DFT results

r2SCAN+rVV10 gives the reaction O-H* + Sn(NMe2)4 → O-Sn(NMe2)3* + HNMe2 (first ligand exchange) on hydroxylated anatase TiO2(001) with 4.7×10¹⁴ cm⁻² terminal OH groups (1.28 nm² simulation cell) (remark: the saddle covers only a later part of the step) a Bader net atomic charge on the reacting Sn atom, transition state of 2.12 e and a Bader net atomic charge on the reacting N atom, transition state of -1.15 e.